First-principles data

1. B at the Σ5 (001) twist grain boundary in bcc Mo, substituting for Mo 0.8 Å from the boundary plane, one solute atom per 0.99 nm²: r²SCAN (remark: this method missed its lab check) energy of the segregated solute minus that of the solute on an interstitial site in bulk Mo -2.60 eV